Formula, Space group, Method, Result
tetragonal Ba4CaO5, I4/m, PBEsol, elastic constant C13 47.68 GPa; elastic constant C33 132.3 GPa; elastic constant C44 36.16 GPa; Poisson's ratio (Hill average) 0.283; longitudinal speed of sound in a polycrystal 4.742 km/s; transverse speed of sound in a polycrystal 2.606 km/s
Gd2Cu2In, P4/mbm, MACE-MPA-0 (machine-learned potential), bulk modulus 69 GPa